First-principles data

unsupported 4-cation-layer slab model of the rutile (P42/mnm) SnO₂ (110) surface, double-sided adsorption, 4 HF per side per (2×1) cell of 43 Å² by r2SCAN+rVV10 (remark: not checked against measurements) => mean cation Bader charge in cation layer 1 (counted from the surface, mean of both faces) 2.62 e, mean cation Bader charge in cation layer 2 (counted from the surface, mean of both faces) 2.60 e
free-standing 6-cation-layer (011̄1) slab of hexagonal P-3m1 La₂O₃, ε∥ = +2% (biaxial), both faces clean, (hkl) in the 3.9 × 3.9 × 6.1 Å setting by r2SCAN+rVV10 (remark: not checked against measurements) => mean cation Bader charge in cation layer 1 (counted from the surface, mean of both faces) 2.07 e, mean cation Bader charge in cation layer 2 (counted from the surface, mean of both faces) 2.08 e, mean cation Bader charge in cation layer 3 (counted from the surface, mean of both faces) 2.08 e
unsupported (001) nanosheet comprising 2 cationic layers of t-ZrO₂ (P42/nmc), top and bottom surfaces each with 2 H₂O added per 26 Å², Miller indices of the 3.6 × 3.6 × 5.2 Å cell by r2SCAN+rVV10 (remark: not checked against measurements; it may have no barrier to the lower form; sensitive to the arrangement of H; only metastable) => mean cation Bader charge in cation layer 1 (counted from the face with the higher vacuum level) 2.71 e, mean cation Bader charge in cation layer 2 (counted from the face with the higher vacuum level) 2.68 e
slab model of the orthorhombic Pca21 HfO₂ (111) surface (free-standing, 10 cation layers), c-axis polarization, per 45 Å² cell: 1 extra OH⁻ on the positive side, 1 extra H⁺ on the negative side by r2SCAN+rVV10 (remark: not checked against measurements) => mean cation Bader charge in cation layer 1 (counted from the polarization's positive face) 2.64 e, mean cation Bader charge in cation layer 2 (counted from the polarization's positive face) 2.66 e, mean cation Bader charge in cation layer 3 (counted from the polarization's positive face) 2.67 e, mean cation Bader charge in cation layer 4 (counted from the polarization's positive face) 2.66 e, mean cation Bader charge in cation layer 5 (counted from the polarization's positive face) 2.66 e, mean cation Bader charge in cation layer 6 (counted from the polarization's positive face) 2.66 e